compound & space group & system & functional & remark & change in the relaxed work of separation per V atom (its segregation energy from the crystal to the new surface, negative if it embrittles) [eV] & relative change in the relaxed work of separation (from the pure crystal's) [%] \\
\hline
Rh & Fm-3m, #225 & cleavage along a (111) plane doped with V at Rh sites, vanadium sheet concentration 4.0/nm², equivalent to 1 in every 4 primitive planar cells, neutral supercell, split at an interlayer distance of 2.19 Å & PBEsol on rescaled r²SCAN geometries & the same calculation in r2SCAN missed its lab check; may be of another magnetic state & 0.42 & 5.6 \\